Pb2Cd2CuAu (F222, no. 22), uniaxial [001] strain of -1.5% | PBE | lattice constant a: 5.396 Å | lattice constant b: 10.18 Å | lattice constant c: 10.07 Å | density: 10.81 g/cm³ | mean distance to the nearest neighbour: 2.907 Å | shortest distance from Pb to its first shell of neighbours: 3.016 Å